r2SCAN+rVV10 gives the reaction Hf(NMe2)4 → C8H23HfN4* + H* (by C-H scission; Hf(NMe2)4 = tetrakis(dimethylamido)hafnium) at a full inhibitor layer of methoxytrimethylsilane (bound by SiMe3(OMe) → SiC4H11O* + ½ H2; 2.7 per nm²), less one molecule per cell, on clean W(110) (1.48 nm² supercell) (remark: not checked against measurements) a ΔETS (vs. separated reactants) of -0.53 eV, an activation energy Ea referenced to the adsorbed state of 0.58 eV, a ΔE‡ shift of the TS level by the inhibitor (inhibited − uninhibited, best site on each) of 3.09 eV and a ΔEr for forming the adsorbed products from the non-interacting reactants of -1.96 eV.
r2SCAN on HSE06 geometries gives a Cu-on-Al substitution in sapphire (Al2O3) (charge +1, spin 1/2, about C1 symmetry, nucleus: O with 3 Al at 1.87 to 1.99 Å and 1 Cu at 1.96 Å, 1.96 Å from the atom with the most spin) an electric quadrupole interaction constant eQV_zz/h of O-17 of -4.65 MHz and a local spin population from Voronoi analysis of 0.116 electrons.
RPBE-D3//r2SCAN+rVV10 predicts that XeF2 adsorbed on fluorinated wurtzite ZnO(10-10), with 11.9 F per nm² (coverage 0.75 per nm², reacted: split into XeF (on O) and F (on Zn), 1 Xe-F bond opened) (remark: not checked against measurements; the surface is metastable, as it has a lower form; other products may be lower) has an adsorption energy with surface reaction, referenced to the gas-phase molecule (exothermic negative) of -0.63 eV.
r2SCAN+rVV10 gives the reaction [C5H7O2]* + MoCl5 → Cl* + [C5H7O2]MoCl4* at a full inhibitor layer of acetylacetone (enol) (bound by Hacac → C5H7O2* + ½ H2; 3.3 per nm²) on bare Mo(110) (1.54 nm² cell) (remark: not checked against measurements; from a constrained structure, not a true saddle; the adsorbed precursor is ionized, so this holds only at about one per cell) an activation energy Ea referenced to the adsorbed state of 1.28 eV.
ωB97M-V//ωB97X-D3(BJ) predicts that the gas-phase dissociation SnH2(AsH3)⁺ → SnH2⁺ (as loosely held pieces) + AsH3 (remark: not checked against measurements) has a 0 K dissociation energy of 0.67 eV.
RPBE//r2SCAN+rVV10 gives the reaction Y* + F* + CH4(g) → Y(CH3)* + HF(g) at a top Y atom (originally bonded to 3 O and 3 F) on fluorinated bixbyite Y2O3(111), with 3.1 F per nm² (1.94 nm² cell) (remark: not checked against measurements) a reaction energy ΔE for taking up the ligand of 3.09 eV.
optB88-vdW//rev-vdW-DF2 predicts that CH3CH2CH2CH3 on the Al/Sc-terminated (111) surface of Al3Sc (remark: the same calculation in rev-vdW-DF2 missed its lab check on binding energies) has a harmonic free energy of adsorption at 10 Pa and 200 °C of 0.64 eV, a harmonic free energy of adsorption at 10 Pa and 300 °C of 0.87 eV and a harmonic free energy of adsorption at 10 Pa and 400 °C of 1.09 eV.
PBEsol predicts that Pca2₁ ZrO2 with 12.5% Sc on cation sites, compensated by vacancies on 3.12% of O sites (σ = 0, Zr28Sc4O62 SQS (one configuration), lowest path found for P reversal of 32 f.u., no constraint on the path) (remark: not checked against measurements; the polar phase is strongly distorted) has a polarisation switching barrier of 8.1 meV per formula unit.
PBEsol predicts that an individual Hf adatom on the (0001) face of hafnium has a nearest-neighbour distance to Hf at the saddle point for the most facile hop of 2.70 Å, a height h at the TS of the most favorable hop, above the top atom of the clean surface of 2.11 Å and a Hirshfeld spin moment (absolute value) of the diffusing adatom at the top of the lowest hopping barrier of 0.00 μ_B.
ωB97M-V//ωB97X-D3(BJ) gives dissociative electron capture by gaseous SeHCl to give SeH⁻ and atomic chlorine (remark: not checked against measurements) a thermochemical reaction threshold ΔE(0 K) of 0.42 eV.
PBEsol predicts that CrB-type CaSi [Cmcm, orthorhombic] (structure optimized with r2SCAN, axes chosen so that b > a > c) has a ballistic-limit conductance per cross-sectional area, current crossing the (001) plane of 0.356 ×10¹⁵ S/m², a ballistic-limit conductance per cross-sectional area, current crossing the (100) plane of 0.268 ×10¹⁵ S/m², a ballistic-limit conductance per cross-sectional area, current crossing the (010) plane of 0.192 ×10¹⁵ S/m², a ballistic-limit conductance per cross-sectional area, current crossing the (110) plane of 0.270 ×10¹⁵ S/m², a ballistic-limit conductance per cross-sectional area, current crossing the (101) plane of 0.329 ×10¹⁵ S/m² and a ballistic-limit conductance per cross-sectional area, current crossing the (011) plane of 0.341 ×10¹⁵ S/m².
r2SCAN predicts that an O atom (bonded to 1 Ga and 2 Zn; 3.10 Å from the defect) at interstitial H (charge +1; as a hydroxyl; nearest metals Ga at 2.4 Å, In at 2.7 Å, Ga at 2.8 Å, Zn at 2.9 Å and In at 3.5 Å) in low-density amorphous InGaZnO4 (5.53 g/cm³) (remark: such values missed their lab check; a learned potential made the glass) has a C_Q(¹⁷O) of 5.02 MHz and an asymmetry parameter η of the electric field gradient tensor of 0.41.